PtPdSe2S2 (P21/c), +1.6% biaxial strain in the (001) plane, other dimensions held by LDA (remark: doubtful: the k-points may have missed a band edge, or a crossing of bands) -> electron effective mass 0.83 m_e
Cs₃IBr₂ (P-6m2, no. 187) by PBEsol+D3(BJ) -> electron effective mass 0.36 m_e
Nb2O5 (Pbam) by LDA -> electron effective mass 0.98 m_e [lab value: Nb2O5 (α): electron mass 4 m_e (oxygen-deficient, n-type, Seebeck effect)]
Be₂RbBO₃F₂ (R32, no. 155) by LDA -> electron effective mass 0.54 m_e
InAlC₃N₆ (R3c, no. 161) by r²SCAN -> electron effective mass 0.95 m_e
PZT 50/50 (Pmm2, no. 25) by PBEsol (remark: doubtful) -> electron effective mass 0.85 m_e
AlInScN₃ (P3m1, no. 156) by mBJ -> electron effective mass 0.69 m_e
Zn₃Cd₄BeTe₈ (Pm, no. 6), -1% biaxial strain in the (100) plane by LDA -> electron effective mass 0.10 m_e